Simulation summary

Calculations on BaSrCa2As2O (space group I4mm) with HSE06 (remark: doubtful: two programs disagree under PBEsol; without LO-TO splitting) yield a highest optical phonon frequency at Γ of 343 cm^-1.
With PBEsol, we obtain for Ag5Sn (space group P-62m) (-1% biaxial strain in the (0001) plane) (remark: without LO-TO splitting) a highest optical phonon frequency at Γ of 164 cm^-1.